The reaction N-H* + Hf(NMe2)4 → N-Hf(NMe2)3* + HNMe2 (Hf(NMe2)4 = tetrakis(dimethylamido)hafnium) at a full inhibitor layer of octylphosphonic acid (bound by OctPO3H2 + NH2* → PC8H18O3* + NH3; 4.3 per nm²) on a-Si₃N₄ with an areal density of 4.3 per nm² for NH₂ and 4.3 per nm² for NH (10 Pa gas pressure, 1.16 nm² cell) was studied in transition-state theory on ωB97M-V//r²SCAN+rVV10 (remark: not checked against measurements; from a constrained structure, not a true saddle; its edge-sharing tetrahedra may be unusually reactive; one patch of a glass that a learned potential made; other bonds change too; the slab has a lower form; with estimated vibrations), where its log10 of the rate constant of the reaction from the adsorbed state in s⁻¹ (250 °C) equals -108.8.
Within transition-state theory on optB88-vdW//r²SCAN+rVV10, the reaction [C6H6N]H* + Ru(EtCp)2 → [C6H6N]Ru(EtCp)* + EtCpH (Ru(EtCp)2 = bis(ethylcyclopentadienyl)ruthenium) at a full inhibitor layer of aniline (bound by aniline → aniline*; 3.3 per nm²), less one molecule per cell, on non-crystalline HfO₂ with an areal fluorine density of 6.7 atoms nm⁻² (10 Pa gas pressure, 1.19 nm² cell) (remark: not checked against measurements; an unconfirmed saddle; one patch of a glass that a learned potential made; other bonds change too; the slab has a lower form; with estimated vibrations) is found to have a log10 of the net rate per site in s⁻¹, ignoring competing reactions (150 °C) of -21.8, a log10 of the net rate per site in s⁻¹, ignoring competing reactions (250 °C) of -17.1 and a log10 of the net rate per site in s⁻¹, ignoring competing reactions (350 °C) of -14.5.
Within r²SCAN+rVV10, the reaction HfCp(NMe2)3 → Hf(C5H5)(NMe2)2* + NMe2* (HfCp(NMe2)3 = (cyclopentadienyl)tris(dimethylamido)hafnium) on clean (100) facet of Cu (lateral cell area: 1.01 nm²) (remark: crowded by its periodic images) is found to have a Bader charge of the reacting Cu atom at the transition state of 0.09 e, a Bader charge of the reacting Hf atom at the transition state of 2.19 e and a Bader charge of the reacting N atom at the transition state of -1.15 e.
An inhibitor layer of trimethoxy(propyl)silane (bound by Si(nPr)(OMe)3 + H* → SiC5H13O2* + CH4O) on native cobalt oxide, modelled as wurtzite CoO(0001) with 5.7 bridging OH/nm² (lateral cell area: 1.40 nm²) was studied in rev-vdW-DF2//r²SCAN+rVV10 (remark: r2SCAN+rVV10 missed its lab check on layers' densities and losses; this method nearly closes the oxide's gap), where its reaction energy per added molecule (from 0 to 0.7 per nm²) equals -0.78 eV.
Within transition-state theory on rev-vdW-DF2//r²SCAN+rVV10, the reaction Ru(PhEt)(Et-chd) → Ru(PhEt)* + Et-chd (Ru(PhEt)(Et-chd) = (1-ethyl-1,4-cyclohexadiene)(ethylbenzene)ruthenium) on bare a-Al₂O₃ (10 Pa gas pressure, 1.11 nm² cell) (remark: this method missed its lab check on sticking probabilities; a higher saddle may lie on the way; a lower path may exist; crowded by its periodic images; includes a rearrangement of the surface; one patch of a glass that a learned potential made; the saddle may be that of another motion) is found to have a Arrhenius activation energy of the reaction from the adsorbed state (250 °C) of 1.99 eV and a log10 of the rate constant of the reaction from the adsorbed state in s⁻¹ (250 °C) of -3.4.
H2 adsorbed on TiN(111), with a full layer of O in the places of the next N, and H on one O in three, carrying the product of O-H* + Mo(NMe2)4 → O-Mo(NMe2)3* + HNMe2 (lateral cell area: 0.93 nm²) was studied in rev-vdW-DF2//r²SCAN+rVV10 (remark: not checked against measurements; the precursor's own reaction is doubtful), where its molecular adsorption energy (negative if bound) equals -0.13 eV.
Within ωB97M-V//r²SCAN+rVV10, the reaction [C4H10O3P]* + Ru(tmm)(CO)3 → [C4H10O3P]Ru(tmm)(CO)2* + CO (Ru(tmm)(CO)3 = tricarbonyl(trimethylenemethane)ruthenium) at a full inhibitor layer of butylphosphonic acid (bound by BuPO3H2 + OH* → PC4H10O3* + H2O; 4.7 per nm²), less one molecule per cell, on amorphous Ta₂O₅ with 4.7×10¹⁴ OH/cm² (lateral cell area: 1.27 nm²) (remark: not checked against measurements; one patch of a glass that a learned potential made; the reference layer relaxed to a lower form; the slab has a lower form) is found to have a reaction energy (from the separated reactants to the adsorbed products) of 1.09 eV.
Within transition-state theory on optB88-vdW//r²SCAN+rVV10, the reaction Ru(chd)(C6H5)* + H2 → Ru(C6H5)(H2)* + chd (with the co-reactant's H-H bond parted) on Cu2O(100) with 5.6 bridging OH per nm² (a model of copper's native oxide), carrying the product of Ru(C6H6)(chd) → C12H13Ru* + H* (by C-H scission, and then H2O leaves to the gas, taking the surface's OH with it) (10 Pa gas pressure, 1.43 nm² cell) (remark: not checked against measurements; a higher saddle may lie on the way; a lower path may exist; an unconfirmed saddle; the precursor's own reaction is doubtful; the saddle may be that of another motion; with estimated vibrations) is found to have a log10 of the net rate per site in s⁻¹, ignoring competing reactions (150 °C) of -9.1, a log10 of the net rate per site in s⁻¹, ignoring competing reactions (250 °C) of -6.6, a log10 of the net rate per site in s⁻¹, ignoring competing reactions (350 °C) of -4.9 and a log10 of the net rate per site in s⁻¹, ignoring competing reactions (450 °C) of -3.7.